Computed values

tetragonal Mg5STe4 (I-4m2, No. 119) by HSE06 → calculated smallest direct gap 3.041 eV
Mg2CdZn2O5 (R3m) by r²SCAN → calculated smallest direct gap 1.061 eV
trigonal As2BaCa2 (P-3m1, No. 164) by HSE06 → calculated smallest direct gap 2.256 eV
SiC (P-6m2) by HSE06 → calculated smallest direct gap 2.818 eV; vs expt.: SiC (cubic, F-43m): smallest direct gap = 6.0 eV (300 K)
cubic AgAlBr6Rb2 (Fm-3m, No. 225), on the lattice of Rb2AgAlCl6 by HISS → calculated smallest direct gap 2.978 eV
orthorhombic SZn (Pmmn, No. 59) by HSE06 → calculated smallest direct gap 3.317 eV; vs expt.: SZn (zincblende, F-43m): band gap = 3.7 eV (300 K)
tetragonal BaSe4W (I41/amd, No. 141), +1% biaxial strain in the (001) plane by r²SCAN → calculated smallest direct gap 1.319 eV
trigonal S3Se5W4 (P3m1, No. 156), -2.4% biaxial strain in the (0001) plane by HSE06+D3(BJ) → calculated smallest direct gap 1.563 eV
triclinic Lu3S8Y (P1, No. 1) by HSE06 → calculated smallest direct gap 3.068 eV
hexagonal GaHPRb (P63mc, No. 186) by LDA → calculated smallest direct gap 1.502 eV
monoclinic Mo2O8Zr (C2/c, No. 15), -1% uniaxial strain along [100] by HSE06 → calculated smallest direct gap 4.457 eV
orthorhombic MgS3Zn2 (Immm, No. 71) by HSE06 → calculated smallest direct gap 1.592 eV
Sn3PtS6Se2 (P3m1), +2.4% uniaxial strain along [11-20], other dimensions held by HSE12 → calculated smallest direct gap 2.250 eV
rhombohedral Ca3O6Se (R-3, No. 148) by PBEsol → calculated smallest direct gap 3.192 eV
tetragonal Cl8InK2Tl (I-4, No. 82), at 2 GPa by HSE06 → calculated smallest direct gap 3.990 eV
Mg2STe (I-42d) by PBEsol → calculated smallest direct gap 2.387 eV